Calculated properties

## K3LuB2O6 [Pnnm]
r2SCAN shifted to the HSE06 gap results
long-wavelength refractive index: 1.64
electronic dielectric constant: 2.68
n(589 nm): 1.65
double refraction at long wavelengths: 0.034
589 nm birefringence: 0.035
V-number: 59